1. Y5PdAl4(110) slab (P4/mmm, No. 123), 5.0 Å film: vdW-DF2 vacuum work function 3.41 eV
2. CdTe: MS2 computed widest band gap in the vicinity of the Fermi level 1.020 eV, computed ε(lowest unoccupied) − ε(highest occupied) 1.020 eV; vs lab value: band gap = 1.49 eV (zincblende, 298 K, direct)
3. Co (Fm-3m, No. 225), lead at a substitutional site, 1 in 27: MS-B86bl (remark: doubtful) net spin magnetization integrated over the cell 45.33 μ_B
4. V2Pd5(001) slab (C2/c, No. 15), 10.5 Å film: DFT-PBEsol magnetic moment per atom 0.24 μB per atom
5. beta-MoNi4(100) slab, 11.3 Å film: DFT (LDA) average DOS within approximately ±0.2 eV of the Fermi level 0.966 states/eV per atom
6. ordered In0.8Al0.2P0.4Sb0.6(010) slab (Imm2, No. 44), 4.4 Å film: WC (remark: doubtful: it includes the strain energy of another functional's geometry) surface energy σ 0.47 J/m^2
7. LiCdBO3(110) slab (P-1, No. 2), 13.1 Å film: DFT-PBEsol ionisation energy 5.18 eV
8. Ta5W2(0001) slab (R-3m, No. 166), 19.5 Å film: DFT-PBEsol average DOS within approximately ±0.2 eV of the Fermi level 1.049 states/eV per atom